With DFT-PBEsol, we obtain for polar orthorhombic (Pca21) HfO2 with Ce on 6.25% of the cation sites (clamped to the polar phase's (001) plane at -1% biaxial strain, in its own lowest orientation, one quasi-random Hf30Ce2O64 cell) (remark: not checked against measurements) a smallest of the three pseudocubic lattice parameters of 4.995 Å, an intermediate axis length of the pseudocubic unit cell of 5.106 Å and a longest pseudocubic lattice constant of 5.195 Å.
With LAK on r2SCAN geometries, we obtain for an O atom (neighbours Ga at 1.85 Å (which has 4 O), In at 2.13 Å (6 O), In at 2.25 Å (5 O); 2.73 Å from the defect) at an O vacancy (charge +1; the missing O was bonded to 3 In; nearest metals In at 1.8 Å, In at 2.3 Å, In at 2.4 Å, Ga at 2.9 Å and Ga at 3.5 Å) in amorphous InGaZnO4 generated with a cooling rate of 3 K/ps (remark: a learned potential made the glass; it may ionize in a larger cell; this form is never the stable one in HSE06) a s-orbital spin population in the atom's PAW sphere of 0.009 electrons and a p-projected spin density integrated over the atomic PAW sphere of 0.056 electrons.
With DFT-r2SCAN, we obtain for C54 TiSi2(001) roughened by 0.5 monolayer of its own atoms on random lattice sites (mean of 2 samples, 157 Å² surface cell, with a the shortest axis and c the longest) (remark: not checked against measurements; the bare face reconstructs in this cell) a share of surface-reflected electrons that conserve k∥ of 0.33 and a R_inter (fraction of electrons reflected into another band) of 0.51.
Calculations on imidazole adsorbed on hydroxylated monoclinic ZrO2(-111), with 4.5 bridging OH per nm² (coverage 0.75 per nm², intact) with HSE06-D3//r2SCAN+rVV10 (remark: not checked against measurements) yield an E_ad (negative values indicate attraction to the surface) of -1.38 eV.
Calculations on trimethylindium adsorbed on a full inhibitor layer of (dimethylamino)trimethylsilane (bound by SiMe3(NMe2) + H* → SiC3H9* + C2H7N; 2.8 per nm²), less one molecule per cell, on amorphous SiO2 with 4.1 OH per 100 Å² of surface (1.45 nm² surface unit cell) with ωB97M-V//r2SCAN+rVV10 (remark: not checked against measurements; one patch of a glass that a learned potential made; the slab has a lower form) yield an adsorption energy for molecular (undissociated) adsorption, negative if favorable of -0.74 eV.
With optB88-vdW//rev-vdW-DF2, we obtain for the reaction 3 Ir(acac)(CO)2(g) + 5/2 Si2H6(g) → Ir3Si5(s) + 3 CH3C(O)CHCCH2(g) + 3/2 CO2(g) + 9/2 CO(g) + 15/2 H2(g) + 3/2 H2O(g) (acac: acetylacetonate) (remark: this method missed its lab check, putting depositions too far uphill) an electronic energy change of the reaction, ΔE of 2.66 eV, a Gibbs free energy of reaction at 200 °C and 1 bar partial pressure of each gas of -6.05 eV, a Gibbs free energy of reaction at 300 °C and 1 bar partial pressure of each gas of -7.68 eV and a Gibbs free energy of reaction at 400 °C and 1 bar partial pressure of each gas of -9.30 eV.
Calculations on the V_{Ga}–H_{i} complex in gallium mononitride (charge -2, Cs symmetry, local vibrational mode: the highest of 4, mainly a stretch of N-H) with DFT-r2SCAN yield a harmonic frequency shift on replacing the defect's hydrogen with deuterium of -871.7 cm-1, a harmonic frequency ratio r = ω(H)/ω(D) for deuterium substitution of the defect's hydrogen of 1.368 and a harmonic ¹⁴N → ¹⁵N isotope shift for an N atom 1.03 Å from the defect H atom of -7.1 cm-1.
With r2SCAN+rVV10, we obtain for S replacing one Pd atom in isolated 1L pentagonal PdS2 (remark: not checked against measurements) a formation energy when neutral (from α-S and fcc Pd) of 1.98 eV, an energy of formation when neutral, sulfur-rich environment of 1.33 eV and an energy of formation when neutral, palladium-rich environment of 2.30 eV.
With ωB97X-D3(BJ), we obtain for gaseous GaEt2⁻ (singlet, anion of: diethylgallium) a zero-point energy of 3.429 eV.
With r2SCAN+rVV10, we obtain for one Mo atom on suspended single-layer 1H-WSe2 containing one W vacancy (adatom site after deposition from below) a Bader charge of Mo of 0.98 e, a Hirshfeld spin moment of Mo of 2.40 μB, a M_tot of 0 μB and a nearest-neighbour Mo–Se distance of 2.37 Å.
Calculations on the reaction MoOCl4 → MoOCl3* + Cl* at a full inhibitor layer of pyridine (bound by pyridine → C5H4N* + ½ H2; 4.6 per nm²), less one molecule per cell, on Mo(110) (clean surface) (1.54 nm² surface unit cell) with r2SCAN+rVV10 (remark: not checked against measurements; from a constrained structure, not a true saddle; the inhibitors move aside, over an unknown barrier) yield a transition-state energy relative to the separated reactants of -3.97 eV.
With ωB97M-V/SMD//B3LYP-D4, we obtain for the solution-phase Si-Si bond oxidation of Si(SiH3)(OH)2-SiH3 (Si cluster model, oxidizer: H2O2, solvent: water) (explicit solvation by 3 extra waters, 1 molar etchant, oxidation in more than one elementary step) (remark: this method missed its lab check; the change with temperature is unreliable) a maximum Gibbs energy rise from the reactants or any minimum to a later transition state at 80 °C of 97.2 kJ mol⁻¹ and a base-10 logarithm of the per-bond Eyring rate in s⁻¹ at 80 °C and an etchant concentration of 1 mol L⁻¹ of -1.5.
With ωB97X-D3(BJ), we obtain for gaseous IrH(PF3)3 (name: hydridotris(trifluorophosphine)iridium) an Ir–H interatomic distance of 1.651 Å, an iridium–phosphorus distance (centre to ligand) of 2.198 Å, a minimum H-Ir-P angle of 82 deg, a maximum H-Ir-P angle of 179 deg, a smallest P–Ir–P valence angle of 98 deg and a largest P–Ir–P bond angle of 155 deg.
With DFT-PBEsol, we obtain for Ruddlesden-Popper Sr2TiO4 with 1 Sr replaced by K and 1 Ti replaced by Ta per 4 formula units (lowest arrangement found, stress-free, space group Pmm2, the ideal Ruddlesden-Popper cell's axes a ≤ b) (remark: not checked against measurements; includes local shifts around the defects) a polar displacement parallel to a averaged over titanium sites of 0.000 Å, a mean polar displacement Δ_Ti along b of 0.000 Å and a mean polar displacement Δ_Ti along c of 0.031 Å.
With HSE06 on r2SCAN geometries, we obtain for an O atom (bonded to 2 In and 2 Zn; 2.71 Å from the defect) at an O vacancy holding two H (charge +2; as one H on metal and a hydroxyl; the missing O was bonded to 2 In and 2 Zn; nearest metals Zn at 2.0 Å, In at 2.1 Å, In at 2.6 Å, Zn at 3.0 Å and Zn at 3.0 Å) in amorphous InZnO_x (In/Zn = 1/2) (remark: such values missed their lab check; a learned potential made the glass) a ¹⁷O quadrupole coupling constant (C_Q) of 2.15 MHz.
Calculations on CH3C(CH3)O/Cu(111) with rev-vdW-DF2 (remark: this method missed its lab check) yield an adsorption energy, with more negative values meaning stronger binding of -0.45 eV and an E_form (ref. CH4(g), H2O(g), H2(g)) of 2.42 eV.
Calculations on the gas-phase reaction Y(NMe2)3 + NH3 → Y(NH2)(NMe2)2 + HNMe2 with PBE0-D3(BJ) (remark: not checked against measurements) yield an enthalpy of reaction at 298 K of -1.8 kJ mol⁻¹ and a reaction entropy change at 298 K, 1 bar of 23 J/(mol K).
Calculations on B bound to the Ti vacancy in titanium(IV) carbide (space group No. 225) (B next to 4 C, host C displaced off the lattice sites, including the vacancy's formation, B taken from B2H6 with release of H2, removed Ti referred to the pure element) with r2SCAN+rVV10 on rescaled r2SCAN geometries (remark: not checked against measurements) yield a dissolution energy neglecting zero-point vibrations of 5.54 eV and a solution energy including r2SCAN zero-point energy of 5.21 eV.
With r2SCAN+rVV10, we obtain for CH2 adsorbed on TiN(111), with a full layer of NH in the places of the next N (coverage 1.08 per nm², intact) (remark: not checked against measurements; an idealized termination; at best metastable, as a reacted form is lower in r2SCAN+rVV10) an E_ad (negative values indicate attraction to the surface) of -2.30 eV.
Calculations on SiMe3Cl adsorbed on Ru(0001), with a full layer of H in fcc hollows (adsorbed without dissociation, 0.99/nm²) with r2SCAN+rVV10 yield an E_def(surface) of 0.00 eV, a distortion energy of the adsorbate, E_dist,ads of 0.00 eV, an interaction energy of adsorbate and substrate frozen in their adsorbed geometries of -0.42 eV and a non-local van der Waals contribution to the adsorption energy of -0.35 eV.
Calculations on the P_{Se}–V_{Se} complex in 2H-tungsten(IV) selenide (space group No. 194) (2H, expt. lattice, q = 0, defect point group C_3v) with DFT-HSE06 yield an average distance between the defect P atom and 3 neighboring W atoms of 2.345 Å.
Calculations on the etch step F2(g) → F (on a further H) + F (on a further Si), with the surface's Si-H parted, which frees HF (the first reaction of F2 near the Si-H end group's bond of (*Si)3SiH) on Si(111), with one H on each top Si atom (1.15 nm² cell) with HSE06-D3(BJ)//r2SCAN+rVV10 (remark: not checked against measurements) yield an energy of the product relative to the separated reactants of -6.78 eV.
Calculations on a free-standing (100) slab of antipolar orthorhombic (Pbca) HfO2 with 6 cation layers (top and bottom surfaces each with 2 H2O added per 26 Å², Miller indices of the 10.0 × 5.2 × 5.0 Å cell) with one-shot HSE06 on r2SCAN+rVV10 orbitals and geometries (remark: not checked against measurements; sensitive to the arrangement of H; the k-mesh can miss a band edge) yield a mean electron affinity χ of the two faces, referenced to the bulk conduction band minimum of 1.96 eV.
Calculations on an adsorbed CN layer on Mo–N-terminated β-phase Mo2N(001) (1.08 nm² surface supercell) with rev-vdW-DF2 (remark: not checked against measurements; the surface itself rearranges) yield a mean formation energy per adsorbate at 10.2 per nm², referenced to CH4(g), NH3(g) and H2(g) of 2.36 eV, a mean formation energy per adsorbate at 11.1 per nm², referenced to CH4(g), NH3(g) and H2(g) of 2.52 eV and a mean formation energy per adsorbate at 13.0 per nm², referenced to CH4(g), NH3(g) and H2(g) of 2.78 eV.